{"formula": "BaPdBi2", "sg": "Cmcm", "xc": "DFT-r2SCAN", "magnetic moment [Bohr magnetons per atom]": 0.00}
{"formula": "CsAlSbI7", "sg": "Cm", "xc": "r2SCAN+rVV10", "magnetic moment [Bohr magnetons per atom]": 0.00}
{"formula": "LuRh3Be2", "sg": "P6/mmm", "xc": "DFT-r2SCAN", "magnetic moment [Bohr magnetons per atom]": 0.00}
{"formula": "ScCuSn", "sg": "P63mc", "xc": "DFT-r2SCAN", "transport spin polarization (negative if minority spins dominate) [%]": 0.0, "minimum plasma frequency over all directions [eV]": 1.37, "highest Drude plasma frequency along any direction [eV]": 2.22, "ρλ product [10⁻¹⁶ Ω m²]": 60.8, "best-axis resistivity scaling figure of merit ρ0 × λ [10⁻¹⁶ Ω m²]": 49.8, "ρ × λ (worst-case axis) [10⁻¹⁶ Ω m²]": 109.4}